C at the asymmetric 22° grain boundary (10 -9 -1 7)/(5 -11 6 7) in hcp Ru, lowest arrangement found, 6.75 solute atoms per nm² | r²SCAN (remark: not checked against measurements) | segregation energy from its most stable site in bulk Ru (negative if bound) (mean per solute atom): -1.34 eV